Calculated properties

* amorphous InGaZnO4 of low density (5.24 g/cm³), O atom (bonded to 2 In and 2 Zn; 3.78 Å from the defect) at interstitial H (charge +1; as a hydroxyl; nearest metals Ga at 2.4 Å, In at 2.6 Å, Zn at 3.2 Å, Zn at 3.4 Å and Ga at 3.8 Å): r²SCAN (remark: such values missed their lab check; a learned potential made the glass; the structure isn't a minimum in HSE06) NQCC C_Q for ¹⁷O 2.21 MHz, EFG asymmetry parameter η 0.74